DFT results

Task: estimate the a mean-field microkinetic model on r2SCAN+rVV10//rev-vdW-DF2 (worse than guessing on published processes) result for thermal ALD of Ru on Ru(0001) from Ru(acac)3, then HCHO (doses: 10 Pa for 2 s then 100 Pa for 10 s, with 5 s purges, acac: acetylacetonate) (remark: this model missed its lab check; the model has no sink for the precursor's carbon, so any that stays limits growth; self-limited growth, with solid C favoured).
Answer: net areal density of Ru atoms added per cycle at 300 °C 0.15 atoms/nm² and net areal density of Ru atoms added per cycle at 400 °C 0.28 atoms/nm²